Simulation summary

We ran hybrid DFT (HSE06) on the C3≡Si• center with its central Si replaced by N near the polar-face 4H-SiC/SiO2 interface (0.8 Å into the 4H-SiC from its (0001) silicon-face interface with SiO2 (interface 1)) (remark: one site in one model) and found that its net spin moment, q = 0 is 0.00 μB, its shortest bond length of the N atom, to C, charge state 0 is 1.574 Å and its intrinsic atomic orbital (IAO) partial charge of N in charge state 0 is -0.27 e.
We ran hybrid DFT (HSE06) on H interstitial near the interface of SiO2 and Si0.75Ge0.25(001) strained to Si (interface 1, 8.3 Å into the Si0.75Ge0.25, charge-dependent bonding: 1 Ge + 1 Si (q = +1), 1 Si (q = -1)) (remark: one site in one model) and found that its net spin moment, q = 0 is 1 μB, its shortest bond length of the H atom, to Si, charge state 0 is 1.589 Å, its intrinsic atomic orbital (IAO) partial charge of H in charge state 0 is -0.10 e and its Hirshfeld spin moment of the Ge atom carrying the most spin, charge state 0 is 0.19 μB.
We ran hybrid DFT (HSE06) on missing O atom near the interface of amorphous Al2O3 with amorphous InGa3Zn2O8 (at a depth of 1.9 Å in amorphous Al2O3 from interface 1, with 2 Al and 1 Ga nearest neighbors) (remark: one site in one model) and found that its net spin moment, q = +1 is 1 μB, its shortest Al···Al separation across the vacancy, charge state +1 is 3.15 Å and its Hirshfeld spin moment of the Ga atom carrying the most spin, charge state +1 is 0.42 μB.
When vacant O site near the boundary between non-crystalline SiO2 and non-crystalline InGaZnO4 (model 2) (a-SiO2 side, 5.7 Å from interface 2, site with 2 Si nearest neighbors) is calculated with hybrid DFT (HSE06) (remark: one site in one model), the net spin moment, q = +2 is 0.00 μB and the shortest Si···Si separation across the vacancy, charge state +2 is 4.28 Å.
When Mo vacancy (V_Mo) in an unsupported 2H-MoS2 monolayer is calculated with hybrid DFT (HSE06) (remark: such sites, shapes and spins missed their lab check), the μ_spin, net, at charge -1 is 1 μB and the μ_spin, net, at charge -2 is 0.0 μB.
We ran hybrid DFT (HSE06) on a regular Si–Si linkage near the (001) Si/SiO2 interface (model #2) (1.9 Å into Si from interface 1, site bonded to 2 O and 2 Si) (remark: one site in one model) and found that its net spin moment, q = +2 is 0.00 μB and its shortest Si···Si separation across the vacancy, charge state +2 is 2.68 Å.
When Ta_Mo+V_Te defect complex in free-standing 2H-MoTe2 single layer is calculated with hybrid DFT (HSE06) (remark: such sites, shapes and spins missed their lab check), the μ_spin, net, at charge +1 is 2 μB, the d_NN(Ta–Te), q = +1 is 2.72 Å, the Ta Bader charge, charge state +1 is 1.20 e, the μ_spin, net, at charge 0 is 1 μB, the d_NN(Ta–Te), q = 0 is 2.72 Å and the Ta Bader charge, charge state 0 is 1.19 e.
When a V_O + NH complex near the a-HfO2/a-In2O3 interface (within non-crystalline In2O3, 1.3 Å from interface no. 1) is calculated with hybrid DFT (HSE06) (remark: one site in one model; the passivant doesn't stay bonded at the defect; its depth differs with its charge), the net spin moment, q = +3 is 1 μB and the Hirshfeld spin moment of the N atom carrying the most spin, charge state +3 is 0.44 μB.